Calculated properties

formula, symmetry, case, functional, remark, result
fluorinated (-111) facet of m-HfO2 carrying 18.3 F per square nanometre, -, "reaction Hf* + 4 F* + CH3SH(g) → Hf vacancy + HfF3(SCH3)(g) + HF(g) at a top Hf atom (originally bonded to 6 F; already out on the surface, 6.3 Å from its lattice site), rebuilt surface structure, A_cell = 1.31 nm²", rev-vdW-DF2//r²SCAN+rVV10, "r2SCAN+rVV10 missed its lab check on which materials etch; the surface has many rebuilt forms, and lower ones may exist; the surface is metastable, as it has a lower form", net reaction energy per atom removed 2.95 eV
"hydroxylated monoclinic HfO2(-111), with 2.3 terminal OH and 2.3 bridging OH per nm²", -, "Cl atom (in Cl3HMoO; bonded to Mo) of the adsorbed product of the step O-MoCl4* + H2O → O-MoCl3(OH)* + HCl (earlier: MoCl5 binds at O-H and loses Cl as HCl), coverage 0.76 per nm²", r²SCAN ΔSCF on r²SCAN+rVV10 geometries, not checked against measurements; the product may have lower forms, "E_B(Cl 2p3/2) − E_B(Cl 2p3/2, Cl bonded to H in HCl gas) -3.72 eV; Cl 2p3/2 binding-energy shift excluding final-state relaxation, relative to Cl bound to H in gaseous HCl -0.94 eV; Cl 2p3/2 BE shift due to final-state effects, referenced to Cl bound to H in HCl vapor -2.78 eV"
SiH2CH3 adsorbed on Si-terminated C54-TiSi2(111) precovered with 1.7 C6H6 per nm², -, 1.82 nm² cell, optB88-vdW//rev-vdW-DF2, the same calculation in rev-vdW-DF2 missed its lab check on clean surfaces, E_f [CH4(g)/SiH4(g)/H2(g) reference] -0.31 eV
polar orthorhombic (Pca21) Hf0.25Zr0.75O2 with Si on 3.12% of the cation sites, -, "stress-free, one Zr24Hf7SiO64 SQS, monodomain, 1 = long axis, 3 = polarization direction with fluorite as the nonpolar reference", HSE06 hybrid DFT, not checked against measurements, e33 -1.60 C/m2; e31 -2.31 C/m2; e32 -1.72 C/m2; e15 -0.51 C/m2; e24 0.74 C/m2
m-ZrO2, -, "Al(Zr)–Ge(Zr), charge -1, atom: Al with 6 O at 1.88 to 2.23 Å, part of the defect", r²SCAN ΔSCF, "such values missed their lab check, which had only other elements", ΔE_B(Al 2p) relative to Al_Zr (q = -1) -0.28 eV; Al 2p initial-state CLS vs. Al_Zr (q = -1) -0.31 eV; Al 2p XPS shift due to final-state effects (referenced to aluminum substituting for zirconium in the -1 charge state) 0.03 eV
elementary step CF2C(O)O* + * → CFC(O)O* + F* on Ir(100), -, -, harmonic transition-state theory on optB88-vdW//rev-vdW-DF2, the same calculation in rev-vdW-DF2 missed its lab check on barriers, "log10 of the forward rate coefficient in s⁻¹ at 200 °C 7.9; log10 of the forward rate coefficient in s⁻¹ at 300 °C 9.0; log10 of the forward rate coefficient in s⁻¹ at 400 °C 9.7; 300 °C reverse rate constant per site at unit coverages, log10(k/s⁻¹) 2.7"
single F-for-O substitution in an amorphous oxide with cation composition In:Ga:Zn = 10:1:1, -, O site originally coordinated by Ga (1.84 Å) and two In (2.04 and 2.14 Å), HISS, a learned potential made the glass; not checked against measurements; one site in one model, "Fermi level, counted upwards from the conduction band minimum, at which the ion takes two electrons and parts into a neutral O vacancy and a distant ion (charge +1) 0.08 eV"
diamond cubic Si, Fd-3m, "Au on Si's site next to interstitial Na, charge +1, spin 1/2, about Cs symmetry, nucleus: Si with 4 Si at 2.35 to 2.44 Å and 1 Na at 2.79 Å, 4.55 Å from the atom with the most spin, mean of 2 alike", DD-PBE0 on HSE06 geometries, the ground state is unsure; the isotropic part lacks core polarization, ²⁹Si isotropic hyperfine coupling constant -9.24 MHz; axial spin-dipolar term b of the ²⁹Si A-tensor (A∥ = a_iso + 2b) -2.67 MHz
alpha-Al2O3, No. 167, "Ca(Al)–Si(Al), charge -2, C1 symmetry, local vibrational mode: the only one, mainly a stretch of O-Si", HSE06 at r²SCAN's lattice, "its lab check passed, but had no case like this", harmonic vibrational wavenumber 941 1/cm
Zr monomer at a close-packed step on Mo(110), -, -, GGA-PBEsol, the same calculation in r2SCAN+rVV10 missed its lab check on barriers, "hopping activation energy on the upper side of the step, on the terrace 0.293 eV; activation energy for adatom hopping along the foot of the step 0.471 eV; downhill hopping barrier across the step, from the upper edge 1.411 eV; ES barrier for descent by hopping, E_saddle(step) − E_saddle(terrace) 1.472 eV; step-edge exchange barrier for downward transport, referenced to the adatom at the upper edge 0.881 eV; additional step-edge barrier for exchange descent, taken as descent saddle energy minus terrace saddle energy 0.942 eV"
"(In, Gd)-codoped w-AlN with In on 8.33% and Gd on 8.33% of cation sites", -, "cell and ions relaxed to zero stress, single Al40In4Gd4N48 SQS cell", r²SCAN+rVV10, -, ECN(Al) 4.0; average length of bonds to Al 1.905 Å; ECN(In) 4.0; average length of bonds to In 2.128 Å; ECN(Gd) 4.0; average length of bonds to Gd 2.220 Å
AlSc, No. 221, vanadium substitutional on Al, r2SCAN meta-GGA, -, partial charge on vanadium from Bader analysis -0.46 e; atomic magnetic moment of vanadium 2.38 μB; Ω_rel 0.8 Å³; nearest V–Sc separation 2.92 Å; nearest V–Al separation 3.30 Å
the aqueous cleavage of the Sn-O bond of Sn(OH)-OSnOH (a cluster model of SnO) by OH⁻, -, "3 further explicit waters, etchant at 1 mol/L, hydrolysis", ωB97M-V/C-PCM//B3LYP-D4, "this method missed its lab check; rough, as its top isn't a saddle; the metal has fewer neighbors than in many solids, so may react far more easily than its film; the metal may hold too few waters; ωB97M-V's barriers on metals are below measured ones; forms with a further bridge, which can be much lower, were left out", maximum Gibbs energy rise from the reactants or any minimum to a later transition state at 25 °C 37.8 kJ mol⁻¹; log10 of the reaction rate per bond in 1/s from the Eyring equation at 25 °C with 1 M etchant 6.2
Si2CN4, No. 41, point defect Ba(C), DD-RSH-CAM, this charge state isn't settled, "closest barium–nitrogen distance, charge state +1 2.67 Å; distance of the Ba atom from the lattice site, charge +1 2.01 Å; closest barium–nitrogen distance, charge state -1 2.45 Å; distance of the Ba atom from the lattice site, charge -1 1.90 Å; closest barium–nitrogen distance, charge state -2 2.26 Å; distance of the Ba atom from the lattice site, charge -2 1.72 Å"
α-cristobalite SiO2(101) with 4.9 single silanols per nm², -, "reaction O-Al(OMe)2* + H2O → O-Al(OH)(OMe)* + MeOH (co-reactant's ligand exchange; following O-H* + Al(OMe)3 → O-Al(OMe)2* + MeOH; the grafted Al is bonded to one O and one OH of the surface), 1.63 nm² cell", HSE06-D3(BJ)//r²SCAN+rVV10, not checked against measurements, "reactant adsorption energy (negative if bound) -0.98 eV; E_rxn (non-interacting reactants to non-interacting products) 1.05 eV; ΔE_rxn (separated reactants → separated products, best site found) 0.00 eV; reaction energy ΔE from non-interacting reactants to adsorbed products, desorption not included -0.75 eV; desorption energy of the gaseous byproduct 1.80 eV"
"OH/H2O-terminated AlN(0001) (3:1, one adsorbate on each top Al atom)", -, "C atom (in C2H3O2; bonded to 3 H and C) of reacted acetic acid (split into C2H3O2 (on Al) and H (on O)), 1.00 nm⁻² coverage", r²SCAN+rVV10, "the slab has an unscreened polarization field; the surface is metastable, as it has a lower form; other products may be lower", r(C-H) 1.09 Å; d(C–C) 1.49 Å; z coordinate relative to the highest non-hydrogen atom of the slab without adsorbate 2.2 Å